melt-quenched amorphous InGaZnO4 (quench rate 3 K/ps), Ga atom (neighbours O at 1.83, 1.87, 1.88 and 1.91 Å; nearest metal Zn at 2.98 Å; 4.57 Å from the defect) at an O vacancy (charge +1; the missing O was bonded to 2 Ga and 2 Zn; nearest metals Ga at 1.8 Å, Zn at 2.0 Å, Zn at 2.3 Å, Ga at 2.4 Å and Ga at 3.6 Å)
functional: LAK on r2SCAN geometries
remark: a learned potential made the glass; this form is never the stable one in HSE06
site-projected s spin magnetisation (PAW sphere): 0.003 electrons
np↑ − np↓ within the atomic PAW sphere: 0.003 electrons
local d spin magnetization in the PAW sphere: 0.001 electrons